Calculated properties

Crystal, Symmetry, Case, Functional, Energy relative to the unstrained cell [meV/atom], "Uniaxial stress, positive in tension [GPa]"
Mn₄WHf, F4̄3m, +3% axial strain in the [111] direction, DFT (PBEsol), 9.741, 7.906